Simulation summary

r²SCAN predicts that cubic Mg(NO$_3$)$_2$ in Pa$\bar{3}$, #205 has an electrons per atom (filled shells, N 2p) of 1.8, a band centre from the valence band top (filled shells, N 2p) of -7.49 eV, an electrons per atom (filled shells, O 2p) of 4.6 and a band centre from the valence band top (filled shells, O 2p) of -2.92 eV.